Computed values

Compound & Symmetry & Method & V/N [Å^3/atom] \\
\hline
Sr2CuH6 & P-3m1 & DFT (PBEsol) & 10.7 \\